First-principles data

Calculations on an As dangling bond (backed by two Ga and one In) with added OH near the interface of Al2O3 on In0.5Ga0.5As(110) (0.6 Å from interface 1 into the In0.5Ga0.5As, whose upper (110) face abuts Al2O3) with TASK (remark: one site in one model; one charge is only metastable; a lower structure may be missing; the passivant doesn't stay bonded at the defect; the defect moves or rebonds away from this site; its depth differs with its charge; the same calculation in HSE06 missed its lab check) yield a transition level above valence band of In0.5Ga0.5As (-1/-2) of -0.02 eV.
Calculations on an In vacancy near the pseudomorphic In0.5Ga0.5As/InP(001) interface (depth 6.7 Å in InP from interface 1, 4 P nearest neighbours) with HSE06 (remark: one site in one model; one charge is only metastable; the defect moves or rebonds away from this site; this method missed its lab check) yield a transition level above valence band of In0.5Ga0.5As (+3/+1) of -0.14 eV, a transition level below conduction band of In0.5Ga0.5As (+3/+1) of 0.65 eV, a transition level above valence band of InP (+3/+1) of 0.33 eV, a transition level below conduction band of InP (+3/+1) of 1.00 eV, a transition level above valence band of In0.5Ga0.5As (+2/+1) of -0.49 eV and a transition level below conduction band of In0.5Ga0.5As (+2/+1) of 1.01 eV.